Simulation summary

Crystal; System; Functional; Remark; Result
amorphous GaZnO_x (Ga/Zn = 5/1); "O atom (bonded to 3 Ga; 2.84 Å from the defect) at interstitial H (charge -1; as a hydroxyl; nearest metals Ga at 2.5 Å, Ga at 2.8 Å, Ga at 2.8 Å, Ga at 2.8 Å and Zn at 3.2 Å)"; r2SCAN; "not checked against measurements; a learned potential made the glass; metals trap two of the electrons; without the cell's charged background, about 0.2 eV higher per unit of positive charge; with the core hole its sign may differ"; "initial-state oxygen 1s core-electron binding energy minus its mean value in the film without defects 0.33 eV; initial-state O 1s core-level binding energy shift relative to the same atom in the defect-free structure -0.14 eV"
amorphous InGaO_x (In/Ga = 2/1); "O atom (bonded to 4 In; 2.94 Å from the defect) at interstitial H (charge +1; as a hydroxyl; nearest metals In at 2.3 Å, In at 2.6 Å, In at 2.7 Å, In at 2.7 Å and Ga at 3.0 Å)"; r2SCAN; "not checked against measurements; a learned potential made the glass; without the cell's charged background, about 0.2 eV higher per unit of positive charge; with the core hole its sign may differ"; "initial-state oxygen 1s core-electron binding energy minus its mean value in the film without defects 0.00 eV; initial-state O 1s core-level binding energy shift relative to the same atom in the defect-free structure 0.02 eV"
amorphous InGaZnO_x (In/Ga/Zn molar ratio 2/1/2); "O atom (bonded to 1 In, 1 Ga and 1 Zn; to 2 In, 1 Ga and 1 Zn without the defect; 2.66 Å from the defect) at interstitial H (charge +1; as a hydroxyl; nearest metals Zn at 2.4 Å, Zn at 2.5 Å, Zn at 2.5 Å, In at 2.6 Å and In at 3.0 Å)"; r2SCAN; "not checked against measurements; a learned potential made the glass; includes a lasting rearrangement of the glass; without the cell's charged background, about 0.2 eV higher per unit of positive charge; with the core hole its sign may differ"; "initial-state oxygen 1s core-electron binding energy minus its mean value in the film without defects -0.04 eV; initial-state O 1s core-level binding energy shift relative to the same atom in the defect-free structure -0.37 eV"
amorphous In-Ga-Zn oxide (In:Ga:Zn = 1:2:1); "O atom (bonded to 1 In, 2 Ga and 1 Zn; 2.51 Å from the defect) at interstitial H (charge -1; as H on metal; nearest metals Ga at 1.6 Å, In at 2.1 Å, Zn at 2.9 Å, Zn at 3.4 Å and Zn at 3.4 Å)"; r2SCAN; "not checked against measurements; a learned potential made the glass; usually not the lowest form at this charge; includes a lasting rearrangement of the glass; without the cell's charged background, about 0.2 eV higher per unit of positive charge; with the core hole its sign may differ"; "initial-state oxygen 1s core-electron binding energy minus its mean value in the film without defects 0.37 eV; initial-state O 1s core-level binding energy shift relative to the same atom in the defect-free structure -0.43 eV"
amorphous GaZnO_x (Ga/Zn = 1/1); "O atom (bonded to 1 Ga and 2 Zn; 1.56 Å from the defect) at interstitial H (charge -1; as a hydroxyl; nearest metals Zn at 2.4 Å, Zn at 2.5 Å, Ga at 2.6 Å, Zn at 2.7 Å and Ga at 2.9 Å)"; r2SCAN; "not checked against measurements; a learned potential made the glass; metals trap two of the electrons; without the cell's charged background, about 0.2 eV higher per unit of positive charge; with the core hole its sign may differ"; "initial-state oxygen 1s core-electron binding energy minus its mean value in the film without defects -0.15 eV; initial-state O 1s core-level binding energy shift relative to the same atom in the defect-free structure -0.09 eV"
amorphous InZnO_x (In/Zn = 5/1); "O atom (bonded to 3 In; 3.70 Å from the defect) at interstitial H (charge +1; as a hydroxyl; nearest metals Zn at 2.4 Å, In at 2.7 Å, In at 2.8 Å, In at 3.0 Å and In at 3.5 Å)"; r2SCAN; "not checked against measurements; a learned potential made the glass; without the cell's charged background, about 0.2 eV higher per unit of positive charge; with the core hole its sign may differ"; "initial-state oxygen 1s core-electron binding energy minus its mean value in the film without defects -0.40 eV; initial-state O 1s core-level binding energy shift relative to the same atom in the defect-free structure 0.13 eV"
amorphous GaZnO_x (Ga/Zn = 1/5); "O atom (bonded to 1 Ga and 3 Zn; 3.68 Å from the defect) at interstitial H (charge +1; as a hydroxyl; nearest metals Zn at 2.4 Å, Zn at 2.5 Å, Zn at 2.5 Å, Zn at 2.6 Å and Zn at 2.8 Å)"; r2SCAN; "not checked against measurements; a learned potential made the glass; includes a lasting rearrangement of the glass; without the cell's charged background, about 0.2 eV higher per unit of positive charge; with the core hole its sign may differ"; "initial-state oxygen 1s core-electron binding energy minus its mean value in the film without defects -0.11 eV; initial-state O 1s core-level binding energy shift relative to the same atom in the defect-free structure -0.06 eV"
amorphous In-Ga oxide (In:Ga = 1:2); "O atom (bonded to 1 In and 3 Ga; 3.00 Å from the defect) at interstitial H (charge +1; as a hydroxyl; nearest metals Ga at 2.4 Å, In at 2.8 Å, Ga at 2.8 Å, In at 3.0 Å and Ga at 3.1 Å)"; r2SCAN; "not checked against measurements; a learned potential made the glass; without the cell's charged background, about 0.2 eV higher per unit of positive charge; with the core hole its sign may differ"; "initial-state oxygen 1s core-electron binding energy minus its mean value in the film without defects 0.26 eV; initial-state O 1s core-level binding energy shift relative to the same atom in the defect-free structure 0.00 eV"
amorphous In-Ga-Zn oxide (In:Ga:Zn = 10:1:1); "O atom (bonded to 3 In; to 4 In without the defect; 3.38 Å from the defect) at an O vacancy (charge +2; the missing O was bonded to 2 In and 1 Zn; nearest metals Zn at 1.7 Å, In at 2.5 Å, In at 2.6 Å, In at 3.4 Å and In at 3.5 Å)"; r2SCAN; "not checked against measurements; a learned potential made the glass; without the cell's charged background, about 0.2 eV higher per unit of positive charge; with the core hole its sign may differ"; "initial-state oxygen 1s core-electron binding energy minus its mean value in the film without defects 0.41 eV; initial-state O 1s core-level binding energy shift relative to the same atom in the defect-free structure 0.11 eV"
amorphous InGaZnO_x (In/Ga/Zn molar ratio 1/4/1); O atom (neighbours Ga at 1.91 Å (which has 6 O), Zn at 1.99 Å (5 O), In at 2.10 Å (6 O)), pristine, quenched model 4; r2SCAN; "not checked against measurements; a learned potential made the glass"; initial-state oxygen 1s core-electron binding energy minus its mean value in the film without defects -0.86 eV
amorphous InGaZnO_x (In/Ga/Zn molar ratio 2/3/1); "O atom (bonded to 2 In and 1 Ga; 2.66 Å from the defect) at an O vacancy holding one H (charge -1; as H on metal; the missing O was bonded to 2 In and 2 Ga; nearest metals Ga at 1.8 Å, In at 2.4 Å, Ga at 2.5 Å, In at 3.1 Å and In at 3.3 Å)"; r2SCAN; "not checked against measurements; a learned potential made the glass; it may ionize in a larger cell; metals trap two of the electrons, and in HSE06 such forms are almost never as stable as charge +1; without the cell's charged background, about 0.2 eV higher per unit of positive charge; with the core hole its sign may differ"; "initial-state oxygen 1s core-electron binding energy minus its mean value in the film without defects 0.32 eV; initial-state O 1s core-level binding energy shift relative to the same atom in the defect-free structure 0.24 eV"